Simulation summary

Task: estimate the r2SCAN+rVV10 result for the tetragonal (P42/nmc) phase of HfO2 doped with Lu on 6.25% of cation sites, with 1.56% of the O sites vacant for charge compensation (polar-phase (111) in-plane lattice, ε∥ = -2%, this phase in its lowest-energy epitaxial orientation, single quasirandom Hf30Lu2O63 supercell) (remark: the tetragonal cell is distorted, and is tetragonal only on average).
Answer: CN_eff(Lu) 7.4, mean bond length at Lu sites 2.276 Å, CN_eff(Hf) 6.5, mean bond length at Hf sites 2.125 Å, CN_eff(O) 3.3 and mean bond length at O sites 2.135 Å